{"formula": "Y2Au2Sn", "sg": "P42/mnm", "xc": "r2SCAN meta-GGA", "unscreened Drude plasma energy [eV]": 3.38, "minimum unscreened ħω_p over polarizations [eV]": 2.78, "energy of the lowest plasmon mode [eV]": 13.50, "−Re(ε)/Im(ε) at a wavelength of 633 nm": 0.03, "solar absorptance of an opaque sample [%]": 38, "T_vis of a 10 nm film [%]": 21}
{"formula": "SmPSe4", "sg": "P-1", "xc": "r²SCAN+rVV10", "conduction-band effective mass at 11° from [110] [m0]": 0.56, "conduction-band effective mass at 17° from [1−10] [m0]": 0.70, "electron effective mass me* at 18° from c [m0]": 2.4}
{"formula": "lanthanum silver tantalum oxide (LaAgTa2O7)", "sg": "I-4m2", "xc": "r2SCAN meta-GGA", "average electron effective mass [m0]": 0.56}
{"formula": "barium rhodium arsenide (BaRh3As2)", "sg": "C2/m", "xc": "r2SCAN meta-GGA", "hyperbolic bandwidth [eV]": 0.00, "average interband contribution to Im(ε) in the 800–2500 nm range": 36}
{"formula": "intermetallic Tb2Ni2In", "sg": "P4/mbm", "xc": "r2SCAN meta-GGA", "mean atoms-in-molecules (AIM) charge on Tb [e]": 1.40, "mean atoms-in-molecules (AIM) charge on Ni [e]": -1.06, "mean atoms-in-molecules (AIM) charge on In [e]": -0.67}
{"formula": "C5H6BiCl4N", "sg": "Cc", "xc": "r²SCAN+rVV10", "bulk modulus K [GPa]": 14}
{"formula": "intermetallic TiZnAl6", "sg": "P4/mmm", "xc": "r2SCAN meta-GGA", "average atomic basin volume of titanium from Bader analysis [Å3]": 12.2, "average atomic basin volume of zinc from Bader analysis [Å3]": 16.6, "average atomic basin volume of aluminum from Bader analysis [Å3]": 16.3}
{"formula": "lanthanum magnesium gallium germanide (LaMgGaGe2)", "sg": "P3m1", "xc": "r2SCAN meta-GGA", "C_abs/V of a small sphere in water (400–700 nm) [μm²/μm³]": 10, "C_abs/V of a small sphere in water (700–1350 nm) [μm²/μm³]": 3.3}
{"formula": "bismuth oxyfluoride (BiOF)", "sg": "P21/c", "xc": "r²SCAN shifted to the HSE06 gap", "refractive index in the long-wavelength limit": 2.04, "high-frequency dielectric constant": 4.16, "n(589 nm)": 2.10, "long-wavelength Δn": 0.042, "589 nm birefringence": 0.049, "Abbe value": 24, "expt.": "BiOF (zavaritskite, P4/nmm): refractive index 2.213 (at 589 nm)"}
{"formula": "La3AsNS", "sg": "P21/m", "xc": "r²SCAN+rVV10", "Vzz at the As nucleus [×10²¹ V/m²]": 7.25, "η of the EFG at As": 0.00, "size of the As NMR quadrupolar coupling CQ [MHz]": 54.5, "position of the highest-frequency peak in the arsenic NQR spectrum [MHz]": 27.2, "Vzz at the N nucleus [×10²¹ V/m²]": -1.28, "η of the EFG at N": 0.39}
{"formula": "3R-niobium diselenide", "xc": "r²SCAN+rVV10", "Re εr at 633 nm wavelength": 11, "imaginary part of the relative permittivity at 633 nm": 5.8}
{"formula": "Cu2GeSe2S", "sg": "Imm2", "xc": "r2SCAN meta-GGA", "formation energy per atom [eV atom⁻¹]": -0.31}
{"formula": "intermetallic Zr2V3Rh", "sg": "R-3m", "xc": "r2SCAN meta-GGA", "net magnetization [μB/atom]": 0.00}
{"formula": "Li10N3Cl", "sg": "P-6m2", "xc": "r²SCAN with spin–orbit coupling", "valence-band spin splitting [meV]": 9, "SOC-induced conduction-band spin splitting [meV]": 0.00}
{"formula": "calcium gold germanide (CaAuGe)", "sg": "Imm2", "xc": "r2SCAN meta-GGA", "C_abs/V of a small sphere in water (400–700 nm) [μm²/μm³]": 11, "C_abs/V of a small sphere in water (700–1350 nm) [μm²/μm³]": 5.6}
{"formula": "intermetallic Ba2CaPd9", "sg": "R-3m", "xc": "r2SCAN meta-GGA", "elastic stiffness constant C11 [GPa]": 140, "elastic stiffness constant C12 [GPa]": 81.3, "elastic stiffness constant C13 [GPa]": 72.0, "elastic stiffness constant C33 [GPa]": 148, "elastic stiffness constant C44 [GPa]": 31.2, "elastic stiffness constant C14 [GPa]": 6.3}